DFT results

Calculations on Rh2 Ti1 (Cmmm) with PET-OMAD-S (machine-learned potential) yield a V/N of 13.9 Å^3/atom.

Calculations on a neutral Li interstitial in LiIrPb2O6 (R3) (30-atom cell) with DFT (PBEsol) yield an average DOS within approximately ±0.4 eV of the Fermi level of 0.410 states/eV per atom.

With DFT (r2SCAN), we obtain for the (10$\bar{1}$0) surface plane of In1 Pd4 Sc2 Zn1 (R$\bar{3}$m) (slab thickness = 6.5 Å) an E$_{vac}$ − E$_{F}$ of 3.74 eV.

With EAM (force field), we obtain for the (101) surface plane of Mo8 W1 (I4/mmm) (slab thickness = 8.9 Å) a surface formation energy of 2.57 J m-2.

Calculations on the (010) surface plane of Cu2 Hg1 S3 Se1 Si1 (Cm) (slab thickness = 15.5 Å) with DFT (r2SCAN) yield a VBM depth below vacuum of 5.63 eV.

Calculations on a sheet of Sn2PtS6 (C2/m) (1 layer) with r²SCAN+D3(BJ) yield a cleavage energy of 0.31 J m-2.

With DFT (r2SCAN), we obtain for the (100) surface plane of Al1 Lu1 Pt1 (Pnma) (slab thickness = 10.0 Å) (remark: doubtful) an average DOS within approximately ±0.2 eV of the Fermi level of 0.533 states/eV per atom.

Calculations on niobium replacing zirconium in L12 ZrAl$_{3}$ (Pm$\bar{3}$m) (substitution level 1/8) with DFT (r2SCAN) yield an a-axis lattice constant of 4.069 Å, an average bond length at the dopant site (12 nearest neighbors) of 2.853 Å and a relative variation of the volume per atom of -1.051 %.

With DFT (r2SCAN), we obtain for the (010) surface plane of C6 Hf5 Ta1 (C2/m) (slab thickness = 14.6 Å) an average DOS within approximately ±0.2 eV of the Fermi level of 0.248 states/eV per atom.

Calculations on the (100) surface plane of Be1 Se2 Zn1 (Pmn2$_{1}$) (slab thickness = 9.5 Å) with hybrid DFT (HSE06) yield a VBM depth below vacuum of 6.43 eV.

Calculations on the (110) surface of Nb4W3Mo4 (C2/m) (8.9 Å film) with hybrid DFT (HSE06) yield an E$_{vac}$ − E$_{F}$ of 4.25 eV.

With MACE-MPA-0 (machine-learned potential), we obtain for the (010) surface of NaMn3O6 (C2/m) (12.6 Å film) a surface formation energy of 1.10 J m-2.

Calculations on a neutral Zr-on-Ni antisite in ZrNi2Cu (I4/mmm) (32-atom cell) with hybrid DFT (HSE06) yield an average DOS within approximately ±0.4 eV of the Fermi level of 0.375 states/eV per atom.

Calculations on the (100) surface plane of Ni1 Pd3 (I4/mmm) (slab thickness = 3.8 Å) with HSE03 yield an E$_{vac}$ − E$_{F}$ of 4.66 eV.

With r²SCAN+D3(BJ), we obtain for BiTeSe4 (P2/m) an average interlayer distance d of 6.113 Å.

With DFT (r2SCAN), we obtain for the (100) surface plane of Al1 As1 In1 Sb1 (Pmn2$_{1}$) (slab thickness = 19.5 Å) a VBM depth below vacuum of 5.11 eV.

With DFT (r2SCAN), we obtain for Co3 Ir1 Pd2 Y8 (Pm) a volumetric mass density of 6.981 g/cm³, a ⟨d$_{NN}$⟩ of 2.886 Å, an a-axis lattice constant of 8.264 Å, a lattice parameter b of 4.774 Å, a lattice parameter c of 8.270 Å and a conventional-cell β of 109.5 degrees.

With hybrid DFT (HSE06), we obtain for the (010) surface plane of Ba1 Ga1 Sb3 Sn1 (P2$_{1}$/m) (slab thickness = 6.7 Å) (remark: doubtful: this k-mesh is coarse for a metal) an E$_{vac}$ − E$_{F}$ of 4.20 eV.

With DFT (r2SCAN), we obtain for the (10$\bar{1}$0) surface plane of Hf1 O6 Pt2 (P$\bar{3}$1m) (slab thickness = 13.5 Å) a ⟨d$_{NN}$⟩ of 1.986 Å, a film thickness (nucleus to nucleus) of 12.01 Å and a minimum interatomic distance of 1.956 Å.

With r²SCAN+D3(BJ), we obtain for Nb3 S11 Se1 Ta1 (Pm) an average bond length from Ta to its 8 closest atoms of 2.550 Å and an average bond length from Nb to its 8 closest atoms of 2.544 Å.

With DFT (LDA), we obtain for iridium replacing silicon in fluorite-type CoSi$_{2}$ (Fm$\bar{3}$m) (substitution level 1/32) an average DOS within approximately ±0.4 eV of the Fermi level of 0.358 states/eV per atom.

With r²SCAN+rVV10, we obtain for Ni3 Sr2 (Cmce) a V/N of 19.7 Å^3/atom.

With DFT (r2SCAN), we obtain for Ge2 V3 W3 (R32) an average DOS within approximately ±0.2 eV of the Fermi level of 0.384 states/eV per atom.

With DFT (PBEsol), we obtain for Cu substituting for Zn in ZnCrPO5 (P-1) (1 in 4) a M$_{tot}$ per cell of 1 Bohr magnetons and a highest spin magnetic moment among all atomic sites of 2.356 Bohr magnetons.